Compound & System & Method & Effective CN of Ti & Average bond distance of Ti to its bonded neighbors [angstrom] & Effective CN of Hf & Average bond distance of Hf to its bonded neighbors [angstrom] & Effective CN of Zr & Average bond distance of Zr to its bonded neighbors [angstrom] \\
\hline
tetragonal (P42/nmc) Hf0.5Zr0.5O2 with Ti on 6.25% of the cation sites & clamped to the polar phase's (001) plane at -2% biaxial strain, in its own lowest orientation, one quasi-random Hf15Zr15Ti2O64 cell & r2SCAN+rVV10 & 4.3 & 1.894 & 6.8 & 2.129 & 6.8 & 2.139 \\